r²SCAN gives MgHfZr2 [R-3m] a number of interstitial electrons per formula unit of 0.03. r²SCAN gives hexagonal Y10RuIn3 [#194] a number of interstitial electrons per formula unit of 0.65. r²SCAN gives cubic La12Si6Bi [#204] a number of interstitial electrons per formula unit of 0.45. r²SCAN predicts that orthorhombic Y3Sc [#25] has a number of interstitial electrons per formula unit of 0.17.